According to band alignment (HSE06, as a correction to r²SCAN), a (010)-oriented M-type TaLuO₄ surface [C2/c, no. 15] (against: SiC) has a barrier for electrons from cubic SiC by HSE06 of 1.30 eV, a barrier for holes from cubic SiC by HSE06 of 2.22 eV and a limiting barrier from cubic SiC by HSE06 of 1.30 eV.